At the r2SCAN+U+rVV10 level, monoclinic KWCl6 (potassium hexachlorotungstate(V)) in C2/c, no. 15 shows a DOS effective mass md* of the conduction band of 7.3 mₑ, a Nc at 300 K of 4.9e+20 per cm³, an energy of the next same-spin conduction band above the lowest conduction band of 0.00 eV, an effective mass (holes) of 8.2 mₑ, a hole density-of-states effective mass of 7.8 mₑ and a Nv at 300 K of 5.4e+20 per cm³.